Computed values

We ran HISS on CaRh2GaSi (P4/nmm) and found that its computed energy gap is 0.00 eV.

When Ti2GeN (R-3m) is calculated with LDA, the computed energy gap is 0.00 eV.

We ran HSE06 on NaZn₄P₃ (C2/m, monoclinic) and found that its computed energy gap is 1.07 eV.

We ran r2SCAN on NbMo2N3 (P6322) and found that its computed energy gap is 0.00 eV.

When the (100) MgNb₂S₄ surface (Pnnm, orthorhombic) (slab thickness = 5.7 Å) is calculated with HISS, the computed energy gap is 0.80 eV.

When the (0001) surface of Li2ZnSi (P63/mmc) (16.3 Å film) is calculated with rVV10, the computed energy gap is 0.00 eV.

We ran r2SCAN on Y2ZrRh3 (P-3m1) and found that its computed energy gap is 0.00 eV.

When Hf₂V₂C₃ (C2/m, monoclinic) is calculated with HISS, the computed energy gap is 0.00 eV.

We ran r2SCAN on KTaO₃ (C2/c, monoclinic) and found that its computed energy gap is 3.90 eV. When KTaO3 (perovskite, cubic, Pm-3m) is measured, the band gap is 3.62 eV (286 K, second of two analyses, Faraday effect).

We ran HSE06 on Li2CaGe (Fm-3m) and found that its computed energy gap is 0.35 eV.

We ran r²SCAN+D3(BJ)-ATM on the (110) HfZr₂Ag surface (P4/mmm, tetragonal) (slab thickness = 6.7 Å) and found that its computed energy gap is 0.00 eV.

We ran HSE12 on Cd₂Si₂Sb₃As (C2, monoclinic) and found that its computed energy gap is 1.14 eV.